{"formula": "LuNiSn", "sg": "Pnma, #62", "case": "r²SCAN geometry, b < a < c setting", "xc": "DFT-HSE06", "Fermi velocity averaged over the Fermi surface [×10⁵ m/s]": 6.46}
{"formula": "wurtzite Al₀.₆₇Sc₀.₃₃N containing 16.7 at.% gallium relative to total cations", "case": "single-domain (0001) epitaxial film, -2% biaxial strain, alloy modeled by one Al₂₄Sc₁₆Ga₈N₄₈ SQS", "xc": "r2SCAN+rVV10", "clamped-ion piezoelectric constant e33 [C/m²]": -0.74, "internal-strain term of e33 [C/m²]": 2.37, "frozen-ion elastic constant C33 [GPa]": 393}
{"formula": "elemental silicon", "sg": "Fd3̄m, #227", "case": "slip by 1/2[11̄0] on the (111) plane, shuffle plane, 2% in-plane biaxial tension", "xc": "HSE06 on r2SCAN geometries", "remark": "not checked against measurements; the cell has little or no gap", "γ_usf, relaxed parallel as well as perpendicular to the slip plane [mJ/m²]": 1911}
{"formula": "gaseous Pt(CO)", "case": "name: carbonylplatinum", "xc": "B2GP-PLYP-D3(BJ)//ωB97X-D3(BJ)", "remark": "this method's mean absolute error is over its lab check's limit", "adiabatic IE [eV]": 9.35}
{"formula": "zircon-type hafnium(IV) silicate", "case": "substitutional Sb impurity at the Si site, using elemental reference phases for the atomic chemical potentials", "xc": "r2SCAN with HSE06 band edges", "remark": "not converged with the cell's size; not checked against measurements", "formation energy (E_F = E_g/2) [eV]": 7.90, "equilibrium charge state for a mid-gap Fermi level [e]": 1}
{"formula": "bare Ru(0001)", "case": "ordered monolayer of the sulfonic acid C18H38O3S (R-SO3H → RSO3* + ½ H2, R = octadecyl), 3.97 molecules per nm², 1 per cell", "xc": "rev-vdW-DF2", "remark": "this kind of calculation missed its lab check; such tilts were far too large", "tilt angle of the tails relative to the surface normal [degrees]": 47}
{"formula": "cubic yttrium(III) oxide", "case": "O vacancy, charge +1, spin 1/2, about C1 symmetry, nucleus: Y with 5 O at 2.21 to 2.31 Å, with the most spin", "xc": "DD-PBE0 on HSE06 geometries", "remark": "hardly checked against measurements for such a metal; the orbital term is left out, and may be large; the isotropic part lacks core polarization", "⁸⁹Y isotropic hyperfine coupling constant [MHz]": -60.7, "⁸⁹Y dipolar hyperfine coupling constant T (A∥ = A_iso + 2T) [MHz]": -6.24}
{"formula": "otherwise clean Si0.5Ge0.5(001)-2×1, strained to the lattice of Si (−2.0%)", "case": "reaction SiH2* → SiH* + H* (decomposition of an adsorbed fragment; the group's H moves to a surface Ge atom that is bonded to its site) bridging neighbouring atoms of two dimers in one row (Si and Si), 2.36 nm² cell", "xc": "r2SCAN+rVV10", "remark": "one random arrangement of the alloy; the reference surface relaxed to a lower form", "zero-point energy correction to the activation energy [eV]": -0.09, "ΔZPE of reaction [eV]": -0.04}
{"formula": "(213̄3) twin in AlB₂-type TiB₂", "xc": "RPBE", "remark": "not checked against measurements", "grain-boundary energy, γ_GB [J/m2]": 3.372}
{"formula": "Al3V", "sg": "I4/mmm", "case": "Al on V's site paired with one V vacancy, D022 structure", "xc": "PBEsol + transition-state theory with r2SCAN vibrations", "remark": "the same calculation in r2SCAN missed its lab check on diffusion in compounds; uses lower magnetic states in which it wasn't relaxed", "log10 of the defect diffusivity in the basal plane in cm²/s at 300 °C": -32.3}
{"formula": "aqueous-phase [Ru(NH₃)₃(H₂O)₃]2+", "case": "octahedral coordination, spin singlet", "xc": "ωB97M-V/SMD//B3LYP-D4 with no outer waters", "Ru charge in Knizia's intrinsic atomic orbital scheme [e]": 0.80, "average IAO charge per NH3 ligand [e]": 0.25, "IAO charge per coordinated H2O (avg.) [e]": 0.15, "IAO charge on the most positive H [e]": 0.430}
{"formula": "CCHCC(ads) → CHC(ads) + C2(ads) on Ir(211)", "xc": "harmonic transition-state theory on RPBE//rev-vdW-DF2", "log10(k_f/s⁻¹) at 200 °C": 4.3, "log10(k_f/s⁻¹) at 300 °C": 6.0, "log10(k_f/s⁻¹) at 400 °C": 7.1, "300 °C reverse rate constant per site at unit coverages, log10(k/s⁻¹)": -2.2}
{"formula": "dried amorphous SiO2, with strained, exposed Si and 1.4 free OH per nm²", "case": "C atom (in C8H24N4Ta; bonded to 3 H and N; one of 8 alike) of reacted Ta(NMe2)5 (split into C8H24N4Ta (on O) and C2H6N (on Si)), coverage 0.69 per nm²", "xc": "HSE06 ΔSCF on r2SCAN+rVV10 geometries", "remark": "its lab check passed, but had no case like this; one small patch, and a learned potential made the glass; the surface is metastable, as it has a lower form; other products may be lower", "C 1s XPS peak position on a binding-energy scale zeroed at the adsorbate-free surface's vacuum level and calibrated with one measured line [eV]": 290.90}
{"formula": "V_Ga + 2H complex near the amorphous SiO₂/amorphous InGaZnO₄ interface", "case": "a-InGaZnO₄ side of interface 1, d = 2.6 Å", "xc": "TASK", "remark": "one site in one model; shallow levels aren't counted; includes a wider rearrangement of the stack", "stable charge state at the a-InGaZnO₄ VBM [e]": 1, "stable charge state at the CBM of amorphous InGaZnO₄ [e]": -1}
{"formula": "the gas-phase dissociative electron attachment e⁻ + InMe2(SiH3) → InMe2 + SiH3⁻", "xc": "CCSD(T)//ωB97X-D3(BJ)", "remark": "not checked against measurements", "minimum energy thermochemically required for the reaction at 0 K [eV]": 1.29}
{"formula": "lone In atom on a substrate-free h-BN monolayer having a single vacancy at an N site", "case": "at its adsorption site for approach from above", "xc": "r2SCAN+rVV10", "remark": "this method missed its lab check", "height above the mid-plane of the sheet [angstrom]": 2.53}
{"formula": "AlH(CH2CHCH2) adsorbed on Al/Rh-terminated RhAl(110)", "xc": "RPBE//rev-vdW-DF2", "remark": "the same calculation in rev-vdW-DF2 missed its lab check", "formation energy referenced to solid Al and gas-phase CH₄ and H₂ [eV]": 2.16}
{"formula": "the gas-phase dissociative ionization e⁻ + SnH3(OSiMe3) → SnH3 + OSiMe3⁺ (rearranged) + 2 e⁻", "xc": "r2SCAN-D4//ωB97X-D3(BJ)", "remark": "not checked against measurements", "minimum energy thermochemically required for the reaction at 0 K [eV]": 9.96}
{"formula": "*CH₃N → *CH₃ + *N on CoSi₂(111) (Si-terminated)", "xc": "harmonic transition-state theory on rev-vdW-DF2", "remark": "this method missed its lab check on barriers; the surface itself rearranges", "log10(k_f/s⁻¹) at 200 °C": -10.5, "log10(k_f/s⁻¹) at 300 °C": -6.5, "log10(k_f/s⁻¹) at 400 °C": -3.6}
{"formula": "amorphous HfO2 with 6.7 OH per nm²", "case": "MoCl5 adsorbed on a full inhibitor layer of 3-hexyne (bound by hexyne + H* → C6H11*; 2.5 per nm²), less one molecule per cell,, 1.19 nm² cell", "xc": "transition-state theory on optB88-vdW//r2SCAN+rVV10", "remark": "not checked against measurements; one patch of a glass that a learned potential made; with estimated vibrations", "Arrhenius desorption activation energy of the intact molecule at 400 °C [eV]": 1.43, "log10 of the molecular desorption rate constant in s⁻¹ at 250 °C": 5.0, "log10 of the molecular desorption rate constant in s⁻¹ at 400 °C": 8.0, "log10 of the molecular desorption rate constant in s⁻¹ at 550 °C": 10.0}
{"formula": "CH₃CHCH₂ adsorbed on the Co(0001) surface", "xc": "rev-vdW-DF2", "zero-point energy change on adsorption (ΔZPE) [eV]": -0.01, "Bader net charge Q_ads [e]": -0.31, "work function change upon adsorption at one adsorbate per 0.85 nm² [eV]": -0.78, "highest harmonic wavenumber of the adsorbate [1/cm]": 2998}
{"formula": "amorphous In-Ga-Zn oxide (In:Ga:Zn = 5:1:6)", "case": "O atom (bonded to 1 In and 2 Zn; 3.16 Å from the defect) at an O vacancy holding one H (charge -1; as H on metal; the missing O was bonded to 1 In, 1 Ga and 1 Zn; nearest metals Ga at 1.6 Å, In at 2.2 Å, Zn at 2.9 Å, In at 3.3 Å and In at 3.5 Å)", "xc": "DFT-r2SCAN", "remark": "not checked against measurements; a learned potential made the glass; it may ionize in a larger cell; metals trap two of the electrons, and in HSE06 such forms are almost never as stable as charge +1; without the cell's charged background, about 0.2 eV higher per unit of positive charge; with the core hole its sign may differ", "initial-state O 1s core-level binding energy shift relative to the O average in the defect-free film [eV]": -0.55, "initial-state O 1s core-level binding energy shift relative to the same atom in the defect-free structure [eV]": -0.24}
{"formula": "heavily doped InAs (F-43m) with 3.12% substitution of In by Si ([Si] = 5.6×10²⁰ cm⁻³)", "case": "regular array of uncharged dopant atoms, r2SCAN+rVV10-optimized cell of the undoped host, spin-orbit effects omitted", "xc": "HSE06 on r2SCAN geometries", "remark": "this method missed its lab check; the sampled k-points may miss some valleys", "optical effective mass of the conduction electrons [m₀]": 0.236, "Drude plasma frequency [eV]": 1.80}
{"formula": "an isolated pair of neutral Cs and W atoms", "case": "lowest electronic state found, relative to the separate atoms", "xc": "scalar-relativistic ωB97M-V", "remark": "not checked against measurements; lacks spin-orbit coupling, which matters here", "interaction energy at a separation of 2 Å [eV]": 5.412, "interaction energy at a separation of 2.2 Å [eV]": 1.963, "interaction energy at a separation of 2.4 Å [eV]": 0.319, "interaction energy at a separation of 2.6 Å [eV]": -0.564, "interaction energy at a separation of 2.8 Å [eV]": -1.071}
{"formula": "clean (110) surface of molybdenum", "case": "reaction Mo(CO)6 → Mo(CO)5* + CO* at a full inhibitor layer of aniline (bound by aniline → C6H6N* + ½ H2; 2.6 per nm²), A = 1.54 nm², P = 10 Pa", "xc": "transition-state theory on optB88-vdW//r2SCAN+rVV10", "remark": "not checked against measurements; with estimated vibrations", "activation energy for reaction out of the adsorbed state from the Arrhenius equation at 250 °C [eV]": 1.37, "base-10 logarithm of the unimolecular rate constant from the adsorbed state in s⁻¹ at 250 °C": -4.2, "log10(k_rev/s⁻¹) at 250 °C": -3.1, "log10 of the reaction probability per impingement at T = 250 °C": -16.0}
{"formula": "planar-constrained hexagonal h-AlN with 33.3% of the cations replaced by Sc", "case": "Al₃₂Sc₁₆N₄₈ SQS supercell, one configuration, coherent with wurtzite (0001) at 0% biaxial strain", "xc": "r2SCAN+rVV10", "remark": "not checked against measurements", "total energy difference with respect to the wurtzite-phase film [meV per formula unit]": 228.8}
{"formula": "β-gallia", "case": "interstitial O adjacent to interstitial O, ground-state configuration in each charge state", "xc": "DFT-HSE06", "remark": "not checked against measurements", "transition level (2+/0) above E_v [eV]": 1.35, "pressure coefficient of the energy separation from the VBM up to the (+2/0) level [meV/GPa]": 7, "pressure derivative of the (+2/0) level depth below the conduction-band minimum [meV/GPa]": 39}
{"formula": "4H-carborundum", "sg": "P6₃mc, #186", "case": "substitutional B impurity at the Si site adjacent to a substitutional F impurity at the C site, 4H polytype, charge 0, Cs symmetry, local vibrational mode: the 2nd highest of 2, mainly a stretch of Si-F, in a phonon gap", "xc": "DFT-r2SCAN", "fractional contribution to the mode kinetic energy from a C atom in the neighbourhood of the defect": 0.27, "fractional contribution of the defect's fluorine atom to the kinetic energy of the mode": 0.18, "fractional contribution to the mode kinetic energy from a Si neighbour 1.64 Å away from the F of the defect": 0.12, "kinetic energy fraction of the mode localized on the larger contributor of the 2 C neighbors at 1.64 Å from the defect B": 0.05, "kinetic energy fraction of the mode localized on the smaller contributor of the 2 C neighbors at 1.64 Å from the defect B": 0.05, "fractional contribution to the mode kinetic energy from a C neighbour 1.66 Å away from the B of the defect": 0.04}
{"formula": "AlHBr(a) → AlH(a) + Br(a) on Al₃Sc(111)-Al/Sc", "xc": "RPBE//rev-vdW-DF2", "remark": "this method puts whole depositions too far uphill", "reaction energy at infinite separation of the adsorbed species [eV]": 0.13}
{"formula": "neon–magnesium neutral-atom pair in isolation", "case": "lowest electronic state located, positive if the negative end points away from Mg", "xc": "scalar-relativistic r2SCAN", "dipole moment at a separation of 0.1 Å [D]": 1.36, "dipole moment at a separation of 0.125 Å [D]": -0.39, "dipole moment at a separation of 0.15 Å [D]": -0.63, "dipole moment at a separation of 0.2 Å [D]": -0.65, "dipole moment at a separation of 0.25 Å [D]": -0.52, "dipole moment at a separation of 0.3 Å [D]": -1.59}
{"formula": "a-SiOCN containing 11 at.% H (Si₄₀O₄₀N₁₈C₁₀H₁₄ cell)", "case": "reaction Si-N + NH3 → Si-NH2 + H-N of one molecule with one Si-N bond, one typical 1.77 Å Si–N bond, bonded neighbours: 1 O and 3 N for the target Si, 3 Si for the outgoing N, whose back-bonds lie at 119° and 122° to the bond", "xc": "transition-state theory on r2SCAN+rVV10", "remark": "not checked against measurements; the glass is a bond-switching model; the highest of 2 saddles; no tunnelling or back reaction", "common logarithm of the preexponential factor A in s⁻¹ (T = 900 °C, zero-point contribution included)": 11.7}
{"formula": "reduced-density amorphous InGaZnO₄ (ρ = 5.24 g cm⁻³)", "case": "O atom (of a hydroxyl; neighbours Zn at 2.05 Å (which has 4 O), In at 2.16 Å (5 O); H at 0.962 Å; 0.96 Å from the defect) at interstitial H (charge -1; as a hydroxyl; nearest metals Zn at 2.7 Å, In at 2.8 Å, Ga at 2.8 Å, In at 3.0 Å and Zn at 3.1 Å)", "xc": "HSE06 on r2SCAN geometries", "remark": "such values missed their lab check; a learned potential made the glass; metals trap two of the electrons, and in HSE06 such forms are almost never as stable as charge +1; includes a lasting rearrangement of the glass", "oxygen-17 quadrupolar coupling C_Q [MHz]": -7.34, "EFG asymmetry parameter η": 0.59}